[harmonic transition-state theory on rev-vdW-DF2] reaction Ni(CH3N(CH3)CH2C(CH3)O)(dmap)* → Ni(dmap)* + CH3N(CH3)CH2C(CH3)O* on Ni(111), dmap: 1-dimethylamino-2-propoxide (remark: this method missed its lab check on barriers; no saddle was found on the path): log10(k1/s⁻¹), forward step, T = 200 °C = 7.5, log10(k1/s⁻¹), forward step, T = 300 °C = 8.7, log10(k1/s⁻¹), forward step, T = 400 °C = 9.6
[harmonic transition-state theory on rev-vdW-DF2] reaction Ti(CH3)(Cp)* → Ti(Cp)* + CH3* on Si/Ti-terminated C54-TiSi2(131) (axes a < b < c) (remark: this method missed its lab check on barriers): log10(k1/s⁻¹), forward step, T = 200 °C = 2.2, log10(k1/s⁻¹), forward step, T = 300 °C = 4.1, log10(k1/s⁻¹), forward step, T = 400 °C = 5.5, log10(k_rev/s⁻¹) at 300 °C, per site at unit coverages = 9.9
[harmonic transition-state theory on RPBE//rev-vdW-DF2] CH3CHCH* → CH2CHCH* + H* on the Al-terminated NiAl(100) surface: log10(k1/s⁻¹), forward step, T = 200 °C = 2.9, log10(k1/s⁻¹), forward step, T = 300 °C = 4.6, log10(k1/s⁻¹), forward step, T = 400 °C = 5.9, log10(k_rev/s⁻¹) at 300 °C, per site at unit coverages = 0.9
[harmonic transition-state theory on optB88-vdW//rev-vdW-DF2] Langmuir–Hinshelwood step Mo(CH2CHCH2)4* + O* → Mo(CH2CHCH2)3* + CH2CH(CH2)O* on the (110) surface of Mo precovered with 9.1 O per nm², A = 1.75 nm² (remark: the same calculation in rev-vdW-DF2 missed its lab check on clean surfaces' barriers; the barrier may be far too high, as the path may not begin at the reactant's lowest pose; the path's real top is probably higher; only an estimate, as no saddle converged; may be too fast, as any rise to the separated fragments isn't counted): log10 k_fwd (s⁻¹ per site, unit coverages) at 200 °C = -14.0, log10 k_fwd (s⁻¹ per site, unit coverages) at 300 °C = -9.1, log10 k_fwd (s⁻¹ per site, unit coverages) at 400 °C = -5.7
[harmonic transition-state theory on RPBE//rev-vdW-DF2] surface reaction SiH2I2* → SiH2I* + I* over CoSi(100) (Co/Si termination) at an iPr-dad coverage of 0.6 per nm², 1.56 nm² cell, iPr-dad: 1,4-diisopropyl-1,4-diazabutadiene (remark: an adsorbed state may be short-lived; it may split as it lands): log10(k1/s⁻¹), forward step, T = 200 °C = 10.7, log10(k1/s⁻¹), forward step, T = 300 °C = 11.1, log10(k1/s⁻¹), forward step, T = 400 °C = 11.4
[harmonic transition-state theory on rev-vdW-DF2] the reaction CH3N(C)CH2CN(CH)CH3* → CH3N(C)CH2CNCH3* + CH* on Co(0001) (remark: this method missed its lab check on barriers): log10(k1/s⁻¹), forward step, T = 200 °C = 7.9, log10(k1/s⁻¹), forward step, T = 300 °C = 8.9, log10(k1/s⁻¹), forward step, T = 400 °C = 9.5, log10(k_rev/s⁻¹) at 300 °C, per site at unit coverages = 0.4
[harmonic transition-state theory on r2SCAN+rVV10//rev-vdW-DF2] elementary step Ir(CH2CHCH2)3* + H* → Ir(CH2CHCH2)2* + CH3CHCH2* on Ir(100) (remark: the same calculation in rev-vdW-DF2 missed its lab check on barriers; only an estimate, as no saddle converged): log10 k_fwd (s⁻¹ per site, unit coverages) at 200 °C = 8.2, log10 k_fwd (s⁻¹ per site, unit coverages) at 300 °C = 9.0, log10 k_fwd (s⁻¹ per site, unit coverages) at 400 °C = 9.6, log10(k_rev/s⁻¹) at 300 °C, per site at unit coverages = -23.9
[harmonic transition-state theory on optB88-vdW//rev-vdW-DF2] MoF5 + SiCl3 → MoF4 + SiCl3F reaction with all species adsorbed on Si-terminated Mo5Si3(110) (remark: the same calculation in rev-vdW-DF2 missed its lab check on barriers; a much lower path may exist; further bonds break past the saddle): log10 k_fwd (s⁻¹ per site, unit coverages) at 200 °C = -3.3, log10 k_fwd (s⁻¹ per site, unit coverages) at 300 °C = -0.4, log10 k_fwd (s⁻¹ per site, unit coverages) at 400 °C = 1.6, log10(k_rev/s⁻¹) at 300 °C, per site at unit coverages = 2.4
[harmonic transition-state theory on rev-vdW-DF2] the reaction Ru(EtCp)(dmpd)* → Ru(dmpd)* + (EtCp)* on Ru(10-15) precovered with 1.2 (EtCp) per nm², 1.69 nm² cell, dmpd: 2,4-dimethylpentadienyl (remark: this method missed its lab check on clean surfaces' barriers; the barrier may be far too high, as the path may not begin at the reactant's lowest pose; the saddle is mainly another motion than the bond's breaking; may be too fast, as any rise to the separated fragments isn't counted): log10(k1/s⁻¹), forward step, T = 200 °C = 2.1, log10(k1/s⁻¹), forward step, T = 300 °C = 3.7, log10(k1/s⁻¹), forward step, T = 400 °C = 4.8, log10 γ (reaction probability per gas-phase collision with the surface, no blocking by the layer, 300 °C) = 0.0
[harmonic transition-state theory on rev-vdW-DF2] the reaction RuF5* + H* → RuF4* + HF* on Al-terminated RuAl(100) precovered with 14.9 H per nm², 1.07 nm² cell (remark: this method missed its lab check on clean surfaces' barriers; the layer rearranges into a higher form than its reference, and a lower one may exist; only an estimate, as no saddle converged; may be too fast, as any rise to the separated fragments isn't counted): log10 k_fwd (s⁻¹ per site, unit coverages) at 200 °C = -15.8, log10 k_fwd (s⁻¹ per site, unit coverages) at 300 °C = -10.7, log10 k_fwd (s⁻¹ per site, unit coverages) at 400 °C = -7.1
[harmonic transition-state theory on RPBE//rev-vdW-DF2] reaction cyclo[CH2CH2CH2CHCHCH]* → chd* + H* on Mo/Si-terminated tetragonal MoSi2(110), chd: 1,3-cyclohexadiene: log10(k1/s⁻¹), forward step, T = 200 °C = 7.5, log10(k1/s⁻¹), forward step, T = 300 °C = 8.4, log10(k1/s⁻¹), forward step, T = 400 °C = 9.1, log10(k_rev/s⁻¹) at 300 °C, per site at unit coverages = 7.9
[harmonic transition-state theory on optB88-vdW//rev-vdW-DF2] reaction TiF4* + Al* → TiF3* + AlF* on Al-terminated Al3Ti(110) precovered with 17.1 Al per nm², A = 1.4 nm² (remark: the same calculation in rev-vdW-DF2 missed its lab check on clean surfaces' barriers; the surface itself rearranges; the layer rearranges into a higher form than its reference, and a lower one may exist; a structure isn't fully relaxed; the barrier may be too low, as DFT didn't follow the whole path; DFT didn't follow the whole path; may be too fast, as any rise to the separated fragments isn't counted): log10 k_fwd (s⁻¹ per site, unit coverages) at 200 °C = 10.9, log10 k_fwd (s⁻¹ per site, unit coverages) at 300 °C = 11.2, log10 k_fwd (s⁻¹ per site, unit coverages) at 400 °C = 11.3
[harmonic transition-state theory on rev-vdW-DF2] surface reaction ZnI(ads) + H(ads) → Zn(ads) + HI(ads) on Cu(111) (remark: this method missed its lab check on barriers; an adsorbate has partly split; only an estimate, as no saddle converged): log10 k_fwd (s⁻¹ per site, unit coverages) at 200 °C = -2.2, log10 k_fwd (s⁻¹ per site, unit coverages) at 300 °C = 0.7, log10 k_fwd (s⁻¹ per site, unit coverages) at 400 °C = 2.8
[harmonic transition-state theory on r2SCAN+rVV10//rev-vdW-DF2] the reaction cyclo[C(CHCH3)CH(O)CHCHCH]* + O* → cyclo[C(CHCH2)CH(O)CHCHCH]* + OH* on Rh(100) (remark: the same calculation in rev-vdW-DF2 missed its lab check on barriers): log10 k_fwd (s⁻¹ per site, unit coverages) at 200 °C = 1.8, log10 k_fwd (s⁻¹ per site, unit coverages) at 300 °C = 3.6, log10 k_fwd (s⁻¹ per site, unit coverages) at 400 °C = 4.9, log10(k_rev/s⁻¹) at 300 °C, per site at unit coverages = 0.7
[harmonic transition-state theory on RPBE//rev-vdW-DF2] SiH3CH3* → SiH2CH3* + H* reaction on dmap-precovered (1.9 dmap/nm²) NiSi(111) with Ni/Si termination, 1.54 nm² cell, dmap: 1-dimethylamino-2-propoxide (remark: an adsorbed state may be short-lived; the layer has a lower arrangement that the search missed; the saddle has no imaginary mode on a rigid slab; the barrier may be too low, as DFT didn't follow the whole path; the reactant is unbound in this method, so this means little): log10(k1/s⁻¹), forward step, T = 200 °C = 9.0, log10(k1/s⁻¹), forward step, T = 300 °C = 9.3, log10(k1/s⁻¹), forward step, T = 400 °C = 9.5
[harmonic transition-state theory on RPBE//rev-vdW-DF2] reaction Ru(cyclo[CCHCHCHCH])* → Ru* + cyclo[CCHCHCHCH]* on Ru/Si-terminated CsCl-type RuSi(110) precovered with 14.4 Si per nm², A = 0.97 nm² (remark: the surface itself rearranges; the layer rearranges into a higher form than its reference, and a lower one may exist; an adsorbed state may be short-lived; only an estimate, as no saddle converged): log10(k1/s⁻¹), forward step, T = 200 °C = -6.9, log10(k1/s⁻¹), forward step, T = 300 °C = -3.3, log10(k1/s⁻¹), forward step, T = 400 °C = -0.8
[harmonic transition-state theory on RPBE//rev-vdW-DF2] CH3CH2NCH2* → CH2CH2NCH2* + H* on the Al-terminated Ni2Al3(10-11) surface: log10(k1/s⁻¹), forward step, T = 200 °C = -6.3, log10(k1/s⁻¹), forward step, T = 300 °C = -3.0, log10(k1/s⁻¹), forward step, T = 400 °C = -0.8, log10(k_rev/s⁻¹) at 300 °C, per site at unit coverages = -0.8, log10 of the reactive sticking coefficient at 300 °C = -6.7
[harmonic transition-state theory on optB88-vdW//rev-vdW-DF2] IrCl3* → IrCl2* + Cl* on Si-terminated IrSi(011) (b < a < c) with 7.6 Si nm⁻² preadsorbed, A = 1.57 nm² (remark: the same calculation in rev-vdW-DF2 missed its lab check on clean surfaces' barriers; an adsorbed state may be short-lived; it may split as it lands; no saddle, as the path falls straight to the products; may be too fast, as any rise to the separated fragments isn't counted): log10(k1/s⁻¹), forward step, T = 200 °C = 12.6, log10(k1/s⁻¹), forward step, T = 300 °C = 12.7, log10(k1/s⁻¹), forward step, T = 400 °C = 12.7
[harmonic transition-state theory on RPBE//rev-vdW-DF2] the reaction Si3H8* → SiH3SiH2SiH2* + H* on Ni-terminated δ-Ni2Si(100) (axes b < a < c) precovered with 5.7 Cl per nm², 1.05 nm² cell (remark: an adsorbed state may be short-lived; it may split as it lands): log10(k1/s⁻¹), forward step, T = 200 °C = 2.4, log10(k1/s⁻¹), forward step, T = 300 °C = 3.9, log10(k1/s⁻¹), forward step, T = 400 °C = 5.0
[harmonic transition-state theory on optB88-vdW//rev-vdW-DF2] reaction cyclo[CH(SiI2)CHCHCHCH]* → (Cp)* + SiI2* on Si/Ti-terminated Ti5Si3(0001) (remark: the same calculation in rev-vdW-DF2 missed its lab check on barriers; the surface itself rearranges; the program warned about an electronic state): log10(k1/s⁻¹), forward step, T = 200 °C = 4.0, log10(k1/s⁻¹), forward step, T = 300 °C = 5.6, log10(k1/s⁻¹), forward step, T = 400 °C = 6.7
[harmonic transition-state theory on r2SCAN+rVV10//rev-vdW-DF2] SiF4(ads) → SiF3(ads) + F(ads) on the Pt(111) surface (remark: the same calculation in rev-vdW-DF2 missed its lab check on barriers): log10(k1/s⁻¹), forward step, T = 200 °C = 1.2, log10(k1/s⁻¹), forward step, T = 300 °C = 3.0, log10(k1/s⁻¹), forward step, T = 400 °C = 4.3, log10(k_rev/s⁻¹) at 300 °C, per site at unit coverages = 10.8, log10 of the reactive sticking coefficient at 300 °C = -9.1
[harmonic transition-state theory on RPBE//rev-vdW-DF2] CH3CC* → CH2CC* + H* on Hf/N-terminated HfN(100): log10(k1/s⁻¹), forward step, T = 200 °C = 0.1, log10(k1/s⁻¹), forward step, T = 300 °C = 2.2, log10(k1/s⁻¹), forward step, T = 400 °C = 3.7, log10(k_rev/s⁻¹) at 300 °C, per site at unit coverages = 1.3
[harmonic transition-state theory on rev-vdW-DF2] the reaction ZrI3* → ZrI2* + I* on Al-terminated D023-ZrAl3(110) (remark: this method missed its lab check on barriers): log10(k1/s⁻¹), forward step, T = 200 °C = 10.1, log10(k1/s⁻¹), forward step, T = 300 °C = 10.4, log10(k1/s⁻¹), forward step, T = 400 °C = 10.7, log10(k_rev/s⁻¹) at 300 °C, per site at unit coverages = 7.9
[harmonic transition-state theory on RPBE//rev-vdW-DF2] SiH4_ads + Br_ads → SiH3_ads + HBr_ads on the ScSi(010) surface (axes c < a < b) terminated by both Sc and Si: log10 k_fwd (s⁻¹ per site, unit coverages) at 200 °C = -14.0, log10 k_fwd (s⁻¹ per site, unit coverages) at 300 °C = -9.3, log10 k_fwd (s⁻¹ per site, unit coverages) at 400 °C = -6.0, log10(k_rev/s⁻¹) at 300 °C, per site at unit coverages = 10.1
[harmonic transition-state theory on rev-vdW-DF2] decomposition step of surface-bound cyclic CH(O)CHCHCHCHCH to cyclic CCHCH(O)CHCHCH plus adsorbed H on W(110) (remark: this method missed its lab check on barriers): log10(k1/s⁻¹), forward step, T = 200 °C = 7.9, log10(k1/s⁻¹), forward step, T = 300 °C = 8.8, log10(k1/s⁻¹), forward step, T = 400 °C = 9.5, log10(k_rev/s⁻¹) at 300 °C, per site at unit coverages = 3.4
[harmonic transition-state theory on optB88-vdW//rev-vdW-DF2] reaction Co(acac)2* → Co(acac)* + acac* on Si-terminated CoSi2(111) precovered with 2.7 N(CH3)2 per nm², 1.49 nm² cell, acac: acetylacetonate (remark: the same calculation in rev-vdW-DF2 missed its lab check on clean surfaces' barriers; may be too fast, as any rise to the separated fragments isn't counted): log10(k1/s⁻¹), forward step, T = 200 °C = 12.8, log10(k1/s⁻¹), forward step, T = 300 °C = 13.0, log10(k1/s⁻¹), forward step, T = 400 °C = 13.1, log10 γ (reaction probability per gas-phase collision with the surface, no blocking by the layer, 300 °C) = 0.0
[harmonic transition-state theory on r2SCAN+rVV10//rev-vdW-DF2] the reaction SiH4* → SiH3* + H* on Si-terminated NbSi2(10-12) precovered with 16.9 Nb per nm², 1.53 nm² cell (remark: the same calculation in rev-vdW-DF2 missed its lab check on clean surfaces' barriers; the surface itself rearranges; the layer rearranges into a lower form than its reference; an adsorbed state may be short-lived; it may split as it lands; counts from the reactant's rearranged layer; the layer is metastable): log10(k1/s⁻¹), forward step, T = 200 °C = 12.8, log10(k1/s⁻¹), forward step, T = 300 °C = 12.8, log10(k1/s⁻¹), forward step, T = 400 °C = 12.8
[harmonic transition-state theory on r2SCAN+rVV10//rev-vdW-DF2] surface reaction Mo(PF3)5(ads) → Mo(PF3)4(ads) + PF3(ads) on Mo/N-terminated β-Mo2N(001) (remark: the same calculation in rev-vdW-DF2 missed its lab check on barriers; the path may rise further; a lower path, on which other bonds change too, may exist; only an estimate, as no saddle converged): log10(k1/s⁻¹), forward step, T = 200 °C = 6.7, log10(k1/s⁻¹), forward step, T = 300 °C = 7.7, log10(k1/s⁻¹), forward step, T = 400 °C = 8.3, log10(k_rev/s⁻¹) at 300 °C, per site at unit coverages = -5.4
[harmonic transition-state theory on optB88-vdW//rev-vdW-DF2] the reaction Al(CH3)3* → Al(CH3)2* + CH3* on Al-terminated Al3Ta(110) precovered with 5.7 I per nm², 1.4 nm² cell (remark: the same calculation in rev-vdW-DF2 missed its lab check on clean surfaces' barriers; the layer rearranges into a higher form than its reference, and a lower one may exist; it may split as it lands; only an estimate, as no saddle converged): log10(k1/s⁻¹), forward step, T = 200 °C = 9.0, log10(k1/s⁻¹), forward step, T = 300 °C = 9.7, log10(k1/s⁻¹), forward step, T = 400 °C = 10.1
[harmonic transition-state theory on optB88-vdW//rev-vdW-DF2] SiF3CH3(ads) → SiF2CH3(ads) + F(ads) on clean Si-terminated ZrSi2(021), axes c < a < b (remark: the same calculation in rev-vdW-DF2 missed its lab check on barriers; DFT didn't follow the whole path): log10(k1/s⁻¹), forward step, T = 200 °C = 7.1, log10(k1/s⁻¹), forward step, T = 300 °C = 7.9, log10(k1/s⁻¹), forward step, T = 400 °C = 8.4, log10(k_rev/s⁻¹) at 300 °C, per site at unit coverages = 3.2, log10 of the reactive sticking coefficient at 300 °C = -4.6
[harmonic transition-state theory on RPBE//rev-vdW-DF2] AlHI2* → AlI2* + H* on Al/Cu-terminated θ-CuAl2(101): log10(k1/s⁻¹), forward step, T = 200 °C = 11.0, log10(k1/s⁻¹), forward step, T = 300 °C = 11.3, log10(k1/s⁻¹), forward step, T = 400 °C = 11.5, log10(k_rev/s⁻¹) at 300 °C, per site at unit coverages = 9.5, log10 of the reactive sticking coefficient at 300 °C = 0.0
[harmonic transition-state theory on r2SCAN+rVV10//rev-vdW-DF2] the reaction ScCl3* → ScCl2* + Cl* on Al/Sc-terminated Al3Sc(111) precovered with 8.6 CH3 per nm², 1.16 nm² cell (remark: the same calculation in rev-vdW-DF2 missed its lab check on clean surfaces' barriers; the layer rearranges into a higher form than its reference, and a lower one may exist; only an estimate, as no saddle converged; may be too fast, as any rise to the separated fragments isn't counted): log10(k1/s⁻¹), forward step, T = 200 °C = -5.4, log10(k1/s⁻¹), forward step, T = 300 °C = -2.4, log10(k1/s⁻¹), forward step, T = 400 °C = -0.3